DFT (r2SCAN) predicts that Sc2As (P4/nmm) has an energy of formation of -1.10 eV/atom.